Computed values

We ran r2SCAN+rVV10 on Ca(H2SO4)2(HSO4)2 (P-1) and found that its rms displacement of S along the a axis at 298 K is 0.146 Å, its r.m.s. amplitude of vibration of sulfur parallel to the b axis at 298 K is 0.122 Å, its u_rms of S along c at 298 K is 0.159 Å, its rms displacement of O along the a axis at 298 K is 0.182 Å, its r.m.s. amplitude of vibration of oxygen parallel to the b axis at 298 K is 0.165 Å and its u_rms of O along c at 298 K is 0.191 Å.
We ran r2SCAN+U on BaV(PO4)2 (C2/m) and found that its rms displacement of P along the a axis at 298 K is 0.070 Å, its r.m.s. amplitude of vibration of phosphorus parallel to the b axis at 298 K is 0.065 Å, its u_rms of P along c at 298 K is 0.071 Å, its rms displacement of O along the a axis at 298 K is 0.099 Å, its r.m.s. amplitude of vibration of oxygen parallel to the b axis at 298 K is 0.100 Å and its u_rms of O along c at 298 K is 0.095 Å.
We ran r2SCAN on Rb2CuV2O4(PO4)2 (P2_1/c) and found that its rms displacement of Rb along the a axis at 298 K is 0.153 Å, its r.m.s. amplitude of vibration of rubidium parallel to the b axis at 298 K is 0.140 Å, its u_rms of Rb along c at 298 K is 0.157 Å, its rms displacement of Cu along the a axis at 298 K is 0.080 Å, its r.m.s. amplitude of vibration of copper parallel to the b axis at 298 K is 0.095 Å and its u_rms of Cu along c at 298 K is 0.100 Å.
When Cd4BeS5 (cadmium beryllium sulfide) (I-4) is calculated with r2SCAN, the u_rms of Cd along c at 298 K is 0.122 Å, the r.m.s. amplitude of thermal vibration of Cd transverse to the c-axis at T = 298 K is 0.123 Å, the u_rms of Be along c at 298 K is 0.106 Å, the r.m.s. amplitude of thermal vibration of Be transverse to the c-axis at T = 298 K is 0.107 Å, the u_rms of S along c at 298 K is 0.104 Å and the r.m.s. amplitude of thermal vibration of S transverse to the c-axis at T = 298 K is 0.105 Å.
We ran r2SCAN on β-BaP2O6 and found that its rms displacement of Ba along the a axis at 298 K is 0.095 Å, its r.m.s. amplitude of vibration of barium parallel to the b axis at 298 K is 0.106 Å, its u_rms of Ba along c at 298 K is 0.094 Å, its rms displacement of P along the a axis at 298 K is 0.076 Å, its r.m.s. amplitude of vibration of phosphorus parallel to the b axis at 298 K is 0.087 Å and its u_rms of P along c at 298 K is 0.092 Å.
We ran r2SCAN+rVV10 on Ag2In2Se3S (C2) and found that its rms displacement of Ag along the a axis at 298 K is 0.200 Å, its r.m.s. amplitude of vibration of silver parallel to the b axis at 298 K is 0.184 Å, its u_rms of Ag along c at 298 K is 0.213 Å, its rms displacement of In along the a axis at 298 K is 0.131 Å, its r.m.s. amplitude of vibration of indium parallel to the b axis at 298 K is 0.134 Å and its u_rms of In along c at 298 K is 0.138 Å.
We ran r2SCAN on Ag2Al2Se3S (C2) and found that its rms displacement of Se along the a axis at 298 K is 0.127 Å, its r.m.s. amplitude of vibration of selenium parallel to the b axis at 298 K is 0.114 Å, its u_rms of Se along c at 298 K is 0.112 Å, its rms displacement of S along the a axis at 298 K is 0.102 Å, its r.m.s. amplitude of vibration of sulfur parallel to the b axis at 298 K is 0.114 Å and its u_rms of S along c at 298 K is 0.115 Å.
We ran r2SCAN+rVV10 on Zn3In2Se6 (zinc indium selenide) (R3) and found that its u_rms of Zn along c at 298 K is 0.123 Å, its r.m.s. amplitude of thermal vibration of Zn transverse to the c-axis at T = 298 K is 0.119 Å, its u_rms of In along c at 298 K is 0.110 Å, its r.m.s. amplitude of thermal vibration of In transverse to the c-axis at T = 298 K is 0.114 Å, its u_rms of Se along c at 298 K is 0.107 Å and its r.m.s. amplitude of thermal vibration of Se transverse to the c-axis at T = 298 K is 0.107 Å.
We ran r2SCAN on Cu2ZnSiSe2S2 (Fmm2) and found that its rms displacement of Cu along the a axis at 298 K is 0.128 Å, its r.m.s. amplitude of vibration of copper parallel to the b axis at 298 K is 0.116 Å, its u_rms of Cu along c at 298 K is 0.120 Å, its rms displacement of Zn along the a axis at 298 K is 0.110 Å, its r.m.s. amplitude of vibration of zinc parallel to the b axis at 298 K is 0.106 Å and its u_rms of Zn along c at 298 K is 0.112 Å.
When BaAg2F8 (barium silver fluoride) (I-4) is calculated with r2SCAN, the u_rms of Ag along c at 298 K is 0.142 Å, the r.m.s. amplitude of thermal vibration of Ag transverse to the c-axis at T = 298 K is 0.146 Å, the u_rms of Ba along c at 298 K is 0.144 Å, the r.m.s. amplitude of thermal vibration of Ba transverse to the c-axis at T = 298 K is 0.134 Å, the u_rms of F along c at 298 K is 0.201 Å and the r.m.s. amplitude of thermal vibration of F transverse to the c-axis at T = 298 K is 0.182 Å.
When NbP2O7 (P2_1) is calculated with r2SCAN, the rms displacement of O along the a axis at 298 K is 0.108 Å, the r.m.s. amplitude of vibration of oxygen parallel to the b axis at 298 K is 0.106 Å and the u_rms of O along c at 298 K is 0.110 Å.
When SO2 (Aea2) is calculated with r2SCAN+rVV10, the rms displacement of S along the a axis at 298 K is 0.194 Å, the r.m.s. amplitude of vibration of sulfur parallel to the b axis at 298 K is 0.179 Å, the u_rms of S along c at 298 K is 0.189 Å, the rms displacement of O along the a axis at 298 K is 0.197 Å, the r.m.s. amplitude of vibration of oxygen parallel to the b axis at 298 K is 0.214 Å and the u_rms of O along c at 298 K is 0.242 Å.
We ran r2SCAN on Ag2BeGeSe4 (I-4) and found that its u_rms of Se along c at 298 K is 0.125 Å and its r.m.s. amplitude of thermal vibration of Se transverse to the c-axis at T = 298 K is 0.110 Å.
When SrAg2GeS4 (I222) is calculated with r2SCAN, the rms displacement of Ag along the a axis at 298 K is 0.125 Å, the r.m.s. amplitude of vibration of silver parallel to the b axis at 298 K is 0.155 Å, the u_rms of Ag along c at 298 K is 0.191 Å, the rms displacement of Sr along the a axis at 298 K is 0.146 Å, the r.m.s. amplitude of vibration of strontium parallel to the b axis at 298 K is 0.136 Å and the u_rms of Sr along c at 298 K is 0.109 Å.
When HoCrO4 (holmium chromium oxide) (I4_122) is calculated with r2SCAN+U, the u_rms of Ho along c at 298 K is 0.061 Å, the r.m.s. amplitude of thermal vibration of Ho transverse to the c-axis at T = 298 K is 0.070 Å, the u_rms of Cr along c at 298 K is 0.056 Å, the r.m.s. amplitude of thermal vibration of Cr transverse to the c-axis at T = 298 K is 0.069 Å, the u_rms of O along c at 298 K is 0.082 Å and the r.m.s. amplitude of thermal vibration of O transverse to the c-axis at T = 298 K is 0.099 Å.
We ran r2SCAN on BaBe(PO4)F (Cc) and found that its rms displacement of Ba along the a axis at 298 K is 0.089 Å, its r.m.s. amplitude of vibration of barium parallel to the b axis at 298 K is 0.094 Å, its u_rms of Ba along c at 298 K is 0.102 Å, its rms displacement of Be along the a axis at 298 K is 0.087 Å, its r.m.s. amplitude of vibration of beryllium parallel to the b axis at 298 K is 0.088 Å and its u_rms of Be along c at 298 K is 0.081 Å.